DFT results

lanthanum scandium arsenide LaScAs (I4/mmm) | DFT-PBE | heat of formation: -1.03 eV atom⁻¹